Simulation summary

amorphous Ga-Zn oxide (Ga:Zn = 2:1), O atom (bonded to 3 Ga; 2.93 Å from the defect) at interstitial H (charge -1; as H on metal; nearest metals Ga at 1.6 Å, Zn at 1.8 Å, Ga at 2.9 Å, Ga at 3.2 Å and Zn at 3.2 Å)
functional: HSE06 on r2SCAN geometries
remark: such values missed their lab check; a learned potential made the glass; usually not the lowest form at this charge; includes a lasting rearrangement of the glass
NQCC C_Q for ¹⁷O: 5.29 MHz

binding of C$_{7}$H$_{3}$NO$_{4}$²⁻ to [Fe(H$_{2}$O)$_{6}$]³⁺ in water to give [Fe(C$_{7}$H$_{3}$NO$_{4}$)(H$_{2}$O)$_{3}$]⁺ and 3 H$_{2}$O, ligand, in any protonation state: dipicolinate
functional: ωB97M-V/C-PCM//B3LYP-D4 with no outer waters
remark: the same calculation in ωB97M-V/SMD missed its lab check
log10 K$_{assoc}$ at T = 25 °C: 46.9

otherwise unpassivated Si(001)-(2×1) with Ge in the topmost layer, reaction AsH2* → AsH* + H* (decomposition of an adsorbed fragment; the group's H moves to a surface Ge atom that is three or more bonds from its site, and its As atom bonds to a surface Ge atom that is two bonds from its site) at the two atoms of one dimer (Ge-AsH2 and Ge-H), surface supercell of 2.36 nm²
functional: HSE06-D3(BJ)//r2SCAN+rVV10
remark: not checked against measurements
ΔE$_{rxn}$, product at the best site found: -0.31 eV

C$_{2}$H$_{6}$ adsorbate on the Si/Ti-terminated Ti$_{5}$Si$_{3}$(0001) facet
functional: optB88-vdW//rev-vdW-DF2
remark: the same calculation in rev-vdW-DF2 missed its lab check; the program warned about an electronic state
E$_{ads}$ (negative if bound): -0.40 eV
energy of formation from CH$_{4}$(g) and H$_{2}$(g): 0.32 eV

gaseous ZnEt(NHMe)⁺, doublet, cation of: ethyl(methylamido)zinc
functional: ωB97X-D3(BJ)
ZPE: 3.198 eV

amorphous Si3N4 with 4.3 NH2 and 4.3 NH per nm², MoO2Cl2 adsorbed on a full inhibitor layer of CF3C2H4SH (bound by CF3C2H4SH + NH2* → C3H4SF3* + NH3; 3.4 per nm²), 1.16 nm² cell
functional: rev-vdW-DF2//r2SCAN+rVV10
remark: not checked against measurements; one patch of a glass that a learned potential made; the slab has a lower form
molecular adsorption energy (negative if bound): -0.41 eV

Cl–H bond scission of HCl* to Cl* + H* over the Si termination of CoSi$_{2}$(111)
functional: optB88-vdW//rev-vdW-DF2
remark: the same calculation in rev-vdW-DF2 missed its lab check
reaction barrier measured from the adsorbed reactant: 0.27 eV
saddle-point energy with respect to the gaseous reactant: 0.02 eV

gaseous Ir(C4H6)⁻, anion of: (butadiene)iridium
functional: ωB97M-V//ωB97X-D3(BJ)
ground state multiplicity M: 1

S vacancy near the h-BN/monolayer MoS$_{2}$ interface, in monolayer MoS$_{2}$, 1.5 Å from interface 2, coordinated by 3 Mo
functional: HSE06+D3(BJ)
remark: one site in one model; a broken-symmetry spin state; this method missed its lab check
isotropic part of the 95Mo hyperfine tensor at the atom with the largest spin, charge state -1: 40.0 MHz

B2 RuAl (Pm-3m), Ni on Ru's site
functional: DFT-r2SCAN
remark: not checked against measurements
principal value of the isotropic elastic dipole tensor, P (positive = expansive): -3.7 eV

TaNiB$_{2}$ (Pnma), after r2SCAN structural relaxation, unit cell with b < a < c
functional: r2SCAN+SOC
Fermi velocity averaged over the Fermi surface: 4.21 ×10⁵ m/s

uncovered TiN(100) compared with amorphous Al$_{2}$O$_{3}$ having an OH density of 7.2 nm⁻², initial uptake of tetrakis(dimethylamido)molybdenum with no inhibitor, precursor partial pressure 10 Pa
functional: transition-state theory on r2SCAN+rVV10 (no better than guessing on published processes)
remark: this method missed its lab check on sticking probabilities; first steps on ideal surfaces, not a film's selectivity; one patch of a glass that a learned potential made; the slab has a lower form; this approach missed its lab check on selectivity; uptake on TiN(100) may be too high
decades of uptake selectivity, TiN(100) over Al$_{2}$O$_{3}$, at 150 °C: 0.0
decades of uptake selectivity, TiN(100) over Al$_{2}$O$_{3}$, at 250 °C: 0.0
decades of uptake selectivity, TiN(100) over Al$_{2}$O$_{3}$, at 350 °C: 0.3

ZrB2 (P6/mmm), Ni migration by the vacancy mechanism, on Zr's site, paired with a vacancy of Zr
functional: RPBE on r2SCAN geometries
remark: the same calculation in r2SCAN missed its lab check; may not be converged with the cell's size; an upper bound; a lower path may be missing
activation energy of diffusion at a fixed vacancy concentration: 4.08 eV

amorphous oxide with a metal composition of In:Ga:Zn = 4:2:3, O atom (bonded to 3 In; 4.00 Å from the defect) at interstitial H (charge -1; as a hydroxyl; nearest metals Zn at 2.5 Å, Zn at 2.5 Å, In at 2.6 Å, In at 2.9 Å and In at 3.0 Å)
functional: DFT-r2SCAN
remark: not checked against measurements; a learned potential made the glass; it may ionize in a larger cell; metals trap two of the electrons, and in HSE06 such forms are almost never as stable as charge +1; without the cell's charged background, about 0.2 eV higher per unit of positive charge; with the core hole its sign may differ
initial-state oxygen 1s core-electron binding energy minus its mean value in the film without defects: -0.42 eV
ΔE$_{B}$(O 1s, initial state) with respect to the same site in the defect-free cell: -0.35 eV

NO(ads) on Al$_{3}$Sc(111), mixed Al–Sc termination, A = 1.16 nm²
functional: rev-vdW-DF2
remark: not checked against measurements
mean energy of adsorption per adsorbed species at 0.9 nm⁻² (more negative = stronger binding, zero = unbound): -3.22 eV
mean energy of adsorption per adsorbed species at 3.4 nm⁻² (more negative = stronger binding, zero = unbound): -3.27 eV

clean amorphous InGaZnO$_{4}$, surface Zn atom (bonded to 3 O, and to O of the adsorbate; 1.6 Å below the adsorbate-free surface's top heavy atom) beside intact adsorbed acetic acid, surface concentration Γ = 0.86 nm⁻²
functional: r2SCAN+rVV10
remark: one small patch, and a learned potential made the glass; at best metastable, as a reacted form is lower
smallest bonded Zn–O distance: 1.92 Å
length of the longest zinc–oxygen bond: 2.00 Å
surface–adsorbate Zn–O bond length: 1.99 Å

Mo(N(CH3)2)4 adsorbed on Mo/Si-terminated tetragonal MoSi2(110)
functional: detailed balance with unit sticking on r2SCAN+rVV10//rev-vdW-DF2
remark: the same calculation in rev-vdW-DF2 missed its lab check on binding energies
lg(k$_{des}$/s⁻¹) at T = 200 °C: -21.7
lg(k$_{des}$/s⁻¹) at T = 300 °C: -13.8
lg(k$_{des}$/s⁻¹) at T = 400 °C: -8.2

dangling bond on a Si atom bound to one other Si and two O atoms in the vicinity of the SiO$_{2}$ interface on (110) Si$_{0.75}$Ge$_{0.25}$ pseudomorphic to Si, 1.4 Å into the amorphous SiO2 from interface 1, total charge 0, reaction: Si• + H2 → Si-H + H
functional: RPBE
remark: one path at one site in one model; the released atom ends up bonded, not free; the same calculation in HSE06 missed its lab check
forward energy barrier: 1.04 eV
reverse energy barrier: 1.01 eV
reaction energy: 0.03 eV

a bilayer of H-WSTe (Te-W-S from the bottom) on MoSe2 in AbA AcA stacking, sites lettered from the bottom, anions in capitals, strained to a common lattice
functional: rev-vdW-DF2
remark: not checked against measurements; sensitive to the choice of valence shells
ΔE relative to AbA BaB stacking: 83.45 meV per unit cell
spacing of the atomic planes bounding the van der Waals gap: 3.916 Å

Cu$_{2}$O(100) with 5.6 bridging OH/nm² (model of native copper oxide), reaction O-H* + Ru(tmm)(CO)3 → O-Ru(CO)3(tmm·H)* (Ru(tmm)(CO)3 = tricarbonyl(trimethylenemethane)ruthenium), supercell area 1.43 nm², p$_{gas}$ = 10 Pa
functional: transition-state theory on r2SCAN+rVV10
remark: this method missed its lab check on sticking probabilities; with estimated vibrations
Arrhenius activation energy for reaction from the adsorbed state (250 °C): 0.86 eV
lg(A/s⁻¹) for the forward reaction of the adsorbed reactant, T = 250 °C: 12.3
log10 of the surface reaction rate constant relative to the adsorbed state, k in s⁻¹, T = 250 °C: 4.0
log10 of the reverse rate constant in s⁻¹ at 250 °C: 5.5
base-10 logarithm of the per-site forward rate in s⁻¹ at 250 °C, assuming no reverse reaction: -3.0

(0 1 $\bar{1}$)/($\bar{4}$ 5 $\bar{1}$) asymmetric tilt boundary of fcc iridium with a 49.1° rotation around the common [111] axis
functional: DFT-r2SCAN
remark: not checked against measurements
grain boundary energy: 1.74 J/m^2

CO(ads) on TiN(100), mixed N–Ti termination, A = 1.07 nm²
functional: rev-vdW-DF2
remark: not checked against measurements
mean energy of adsorption per adsorbed species at 0.9 nm⁻² (more negative = stronger binding, zero = unbound): -0.85 eV
mean energy of adsorption per adsorbed species at 3.7 nm⁻² (more negative = stronger binding, zero = unbound): -0.85 eV
mean energy of adsorption per adsorbed species at 5.6 nm⁻² (more negative = stronger binding, zero = unbound): -0.85 eV
mean energy of adsorption per adsorbed species at 7.5 nm⁻² (more negative = stronger binding, zero = unbound): -0.84 eV
mean energy of adsorption per adsorbed species at 9.3 nm⁻² (more negative = stronger binding, zero = unbound): -0.82 eV
mean energy of adsorption per adsorbed species at 11.2 nm⁻² (more negative = stronger binding, zero = unbound): -0.79 eV

reaction Rh(EtCp)(cod)* → Rh(cyclo[CCH2CH2CHCHCH2CH2CH])(EtCp)* + H* on Rh(211), cod: 1,5-cyclooctadiene
functional: harmonic transition-state theory on RPBE//rev-vdW-DF2
log10(k$_{rev}$/s⁻¹) at 300 °C, per site at unit coverages: -3.7
log10 of the reaction probability per incident gas molecule at 300 °C: -12.5

reaction CH$_{3}$CH(CH)NC(CH$_{3}$)NCH(CH$_{2}$)CH$_{3}$* + O* → CH$_{3}$CH(CH)NC(CH$_{3}$)NCH(CH)CH$_{3}$* + OH* on the Co(0001) surface
functional: RPBE//rev-vdW-DF2
remark: the barrier may be far too high, as the path may not begin at the reactant's lowest pose
E$_{a}$ relative to separately adsorbed reactants: 1.32 eV

unimolecular gas-phase decomposition of HfO(OH) to HfO + OH
functional: CCSD(T)//ωB97X-D3(BJ)
remark: not checked against measurements
dissociation energy at 0 K: 4.59 eV

cation-codoped polar orthorhombic ZrO$_{2}$ containing Sc (6.25% of cation sites) and Ta (6.25% of cation sites), σ = 0, Zr$_{28}$Sc$_{2}$Ta$_{2}$O$_{64}$ SQS (one configuration), monodomain, direction 1 = longest axis, direction 3 = +P defined from the fluorite structure
functional: DFT (LDA)
remark: not checked against measurements
piezoelectric modulus e$_{33}$: -1.74 C/m2
piezoelectric modulus e$_{31}$: -1.31 C/m2
piezoelectric modulus e$_{32}$: -1.69 C/m2
piezoelectric modulus e$_{15}$: -0.21 C/m2
piezoelectric modulus e$_{24}$: 0.77 C/m2

Ge-doped rutile TiO$_{2}$ (4 Ge replacing Ti in 8 formula units), stress-free monoclinic Cm structure, one SQS configuration
functional: r2SCAN+rVV10
remark: not checked against measurements
O weight at the valence band maximum (VBM): 0.99
Ti-projected weight of the conduction band edge: 0.81
Ge-projected weight of the conduction band edge: 0.10
O-projected weight of the conduction band edge: 0.08

NH$_{2}$NH* dissociation to NHNH* + H* at the (111) surface of copper
functional: RPBE//rev-vdW-DF2
reaction barrier measured from the adsorbed reactant: 1.47 eV

reaction Ru(tmm)(CO)3* → Ru(CO)3* + tmm* on Ru(0001) precovered with 7.5 H per nm², 1.59 nm² cell, tmm: trimethylenemethane
functional: RPBE//rev-vdW-DF2
remark: DFT didn't follow the whole path; the clean surface's value is doubtful
transition-state destabilization relative to the clean surface, both energies referenced to the gas (positive = less stable): 0.27 eV

SiH$_{3}$Cl* → SiH$_{3}$* + Cl* on the Si-terminated Mo$_{3}$Si(110) surface
functional: r2SCAN+rVV10//rev-vdW-DF2
remark: not checked against measurements
reaction energy E$_{rxn}$, non-interacting separate adsorbates: 0.09 eV

amorphous In-Ga-Zn oxide (In:Ga:Zn = 3:2:1), In atom (with a share of the trapped electrons; neighbours O at 2.09, 2.12, 2.15 and 2.50 Å; nearest metal In at 2.92 Å; 3.59 Å from the defect) at interstitial H (charge -1; as a hydroxyl; nearest metals Ga at 2.4 Å, In at 2.8 Å, In at 2.9 Å, In at 3.1 Å and Ga at 3.1 Å)
functional: HSE06 on r2SCAN geometries
remark: such values missed their lab check, which had only other elements; a learned potential made the glass; metals trap two of the electrons, and in HSE06 such forms are almost never as stable as charge +1; includes a lasting rearrangement of the glass
¹¹⁵In C_Q: 187 MHz
quadrupole asymmetry parameter η: 0.61

amorphous WO3 with 4.1 OH per nm² (a model of tungsten's native oxide), reaction BuSH → SBu* + H* (by S-H scission; BuSH = butanethiol), 1.46 nm² cell
functional: ωB97M-V//r2SCAN+rVV10
remark: r2SCAN+rVV10 missed its lab check on barriers; one patch of a glass that a learned potential made
activation barrier relative to the adsorbed state: 1.37 eV
apparent barrier (transition state vs. separated reactants): 0.52 eV